* wurtzite AlN (P6_3mc, hexagonal), -2.4% (10-10) biaxial strain: PET-OMat-S+D3(BJ) (machine-learned potential) E_strained − E_unstrained 15.37 meV/atom, direction-averaged in-plane stress σip (positive for tension) -9.953 GPa
* Al5P4As (I-4m2, tetragonal), uniaxial strain ∥ [100]: -2.4%: PET-OMAD-S (machine-learned potential) E_strained − E_unstrained 4.424 meV/atom, longitudinal stress in uniaxial tension (+) or compression (−) -2.793 GPa